Calculated properties

crystal; case; theory; remark; F dissociation energy to interstitial F 4.8 Å into a-Al2O3, E_F at the VBM of a-In3GaZn2O8 [eV]; energy to release F to an interstitial site 4.8 Å into amorphous Al2O3, Fermi level at mid-gap of amorphous In3GaZn2O8 [eV]; E_b (positive if bound) vs. interstitial F 4.8 Å into amorphous Al2O3, E_F at the conduction band minimum of amorphous In3GaZn2O8 [eV]
F-decorated O vacancy near the interface of amorphous Al2O3 on amorphous In3GaZn2O8; within non-crystalline Al2O3, 2.2 Å from interface no. 1; DFT (r2SCAN); "one site in one model; a nearby site is lower; a lower state of another sort isn't counted; a lower structure may be missing; not checked against measurements"; 2.16; 2.16; 2.16